First-principles data

At the r2SCAN level, sphalerite-type Zn0.67Mg0.33O with Hf occupying 4.17% of the cation sublattice and compensating vacancies occupying 4.17% of it (fully relaxed, single Zn28Mg16Hf2O48 SQS) (remark: not checked against measurements) shows an energy relative to the wurtzite phase of 36.4 meV per formula unit.
According to HSE06 at r²SCAN's lattice, B on Mg's site next to a vacancy of O in MgO [Fm-3m] (charge +2, Cs symmetry) has an interatomic distance d_B–O from the defect B, averaged over 3 adjacent O atoms of 1.401 Å.
At the PBEsol on HSE06 geometries level, yttrium-site titanium (Ti_Y) in C-type Y2O3 (charge 0, spin 1/2, on the Y site with 6 O at a mean 2.28 Å, about S6 symmetry, nucleus: Y with 6 O at 2.25 to 2.32 Å, 3.46 Å from the atom with the most spin, mean of 6 alike) (remark: hardly checked against measurements for such a metal; the isotropic part lacks core polarization) shows a ⁸⁹Y isotropic hyperfine coupling constant of -2.39 MHz and an axial component b of the ⁸⁹Y hyperfine tensor (where A∥ = a + 2b) of -0.08 MHz.
According to HSE06-D3(BJ)//r²SCAN+rVV10, the reaction O-SiH3* + O → O-SiH2* + OH (hydrogen abstraction by a radical; following O-H* + SiH3(NiPr2) → O-SiH3* + HNiPr2; the grafted Si is bonded to one O of the surface) on α-cristobalite SiO2(101) slab with 4.9 single Si–OH groups per square nanometer of surface (1.63 nm² supercell) (remark: not checked against measurements) has an E_rxn (non-interacting reactants to non-interacting products) of -0.54 eV.
According to PBEsol, Al- and H-doped o-HfO2 (Pca2₁), Al on 3.12% of cation sites and H on 1.56% of anion sites (no applied stress, one quasirandom Hf31AlO63H supercell, single-domain homogeneous reversal, Pbcm-mediated, O crossing from one side of the cation planes to the other) (remark: the same calculation in r2SCAN+rVV10 missed its lab check; real films switch at far lower fields) has an intrinsic coercive field from the maximum slope of the switching path, forward of 19.1 MV/cm and an E_c (intrinsic, max. path slope, backward) of 16.2 MV/cm.
According to LDA, monoclinic (P21/c) ZrO2 with Pr on 12.5% of the cation sites and compensating vacancies on 3.12% of the O sites (stress-free, one quasi-random Zr28Pr4O62 cell) has a mean static dielectric constant at fixed strain of 19.8, a lowest principal low-frequency permittivity at constant strain, electronic plus ionic of 16.9, an intermediate principal static dielectric constant at constant strain of 20.4 and a highest principal component of the static clamped-strain permittivity of 22.1.
According to HSE06, a near-interface oxygen vacancy in the Al2O3/In-terminated InAs(001) stack (1.1 Å into the amorphous Al2O3 from interface 2, the lower cation-terminated (001) face of InAs against Al2O3, at a site bonded to 2 Al + 1 In) (remark: one site in one model) has a net spin magnetic moment in charge state 0 of 0.00 Bohr magnetons and a shortest Al-In distance across the vacancy in charge state 0 of 2.75 Å.
At the LAK with a full core hole on r²SCAN geometries level, an O atom (neighbours In at 2.03 Å (which has 5 O), In at 2.13 Å (5 O), In at 2.20 Å (6 O); 2.76 Å from the defect) at an O vacancy (charge +2; the missing O was bonded to 1 In and 1 Ga; nearest metals In at 2.3 Å, Zn at 2.9 Å, Ga at 3.1 Å, In at 3.2 Å and In at 3.3 Å) in non-crystalline InGaZnO4 formed by cooling at 3 kelvin per picosecond (broadening = 1 eV, energy calibrated to expt. ZnO peak) (remark: such values missed their lab check; a learned potential made the glass; includes a lasting rearrangement of the glass) shows a X-ray absorption onset E_onset at the O K edge (0.25 Mb criterion) of 529.90 eV, an O K-edge absorption centroid position in the 528–548 eV window of 538.06 eV, a 1st peak energy in O K-XANES (of 5 peaks) of 530.3 eV, an absorption peak position E_peak at the O K edge (peak 2 of 5) of 532.8 eV, an O K-edge photoabsorption peak location (no. 3 of 5) of 536.2 eV and an O K-edge XANES peak energy (peak 4 of 5) of 538.7 eV.
At the ωB97M-V/C-PCM//B3LYP-D4 level, the aqueous reaction H2O2 + Ge(OH)3(NHGeH3) → Ge(OH)3(OOH) + GeH3(NH2) (undissociated molecules at 1 mol/L in pure water, no explicit solvent) (remark: checked against only a few measurements) shows a Δ_rG(25 °C) of 3.4 kJ/mol.
According to TASK, N on C's site near the interface of SiO2 on the polar faces of 4H-SiC (3.9 Å into the 4H-SiC from interface 1, the Si face, (0001), of 4H-SiC against SiO2, at a site bonded to 4 Si) (remark: one site in one model; shallow levels aren't counted) has a thermodynamically stable charge state with E_F at the 4H-SiC valence band maximum of 1 e and a defect charge state with the Fermi level at the conduction band edge of 4H-SiC of -1 e.
At the r²SCAN+rVV10 level, polar orthorhombic (Pca21) ZrO2 with uncompensated vacancies on 1.56% of the O sites (clamped to the polar phase's (001) plane at -2% biaxial strain, in its own lowest orientation, Zr32O63 cell) (remark: not checked against measurements) shows a relative energy with respect to the ferroelectric Pca2_1 film of -21.6 meV per formula unit.
At the r2SCAN level, an O atom (bonded to 2 In and 1 Ga; 3.83 Å from the defect) at an O vacancy (charge +2; the missing O was bonded to 2 In and 1 Ga; nearest metals Ga at 2.1 Å, In at 2.3 Å, In at 2.4 Å, In at 3.4 Å and In at 3.6 Å) in amorphous indium gallium oxide with an atomic In:Ga ratio of 2:1 (remark: not checked against measurements; a learned potential made the glass; without the cell's charged background, about 0.2 eV higher per unit of positive charge; with the core hole its sign may differ) shows an O 1s binding energy shift without final-state effects, relative to the O average in the defect-free film of 0.06 eV and an initial-state ΔBE(O 1s) vs. the same atom without the defect of 0.16 eV.